Compound & Space group & Functional & Remark & Formation energy [eV per atom] \\
\hline
LuScAl2O6 & R3 & PBE & doubtful: it includes the strain energy of another functional's geometry & -3.18 \\